DFT results

r2SCAN ΔSCF predicts that the (Vac_{F}–H_{i}) defect complex in fluorite CaF2 (charge 0, atom: Ca with 1 H at 2.35 Å and 7 F at 2.35 to 2.36 Å, 2.4 Å from the defect) (remark: such values missed their lab check, which had only other elements; the H fills the vacancy) has a Ca 2p core-level binding energy shift from the defect-free crystal of -0.27 eV, a Ca 2p initial-state CLS vs. defect-free bulk of -0.04 eV and a core-hole screening component of the calcium 2p XPS chemical shift vs. the defect-free crystal of -0.23 eV.